DFT results

Formula  Symmetry  System  Functional  Remark  Result
hexagonal La₂O₃  P3̄m1  vanadium-for-La substitution, spin state with total moment 1 μB for defect charge +1 and 2 μB for defect charge 0  DFT-r2SCAN  the host also self-traps holes; such barriers missed their lab check, and real ones can be far lower  hole capture barrier from Marcus theory (initial charge state 0) 0.39 eV
zinc-blende GaAs  F-43m  vacancy of As next to interstitial H, net spin 1 μB at charge +1 and 0 μB at charge 0  DFT-r2SCAN  one charge is never the lowest (negative U); one vibration describes it poorly; from an extrapolated curve; such barriers missed their lab check, and real ones can be far lower  Marcus electron-capture barrier, q = +1 0.02 eV; E_b,p (classical, CC diagram, q = 0 before capture) 0.16 eV; hole capture barrier from Marcus theory (initial charge state 0) 0.11 eV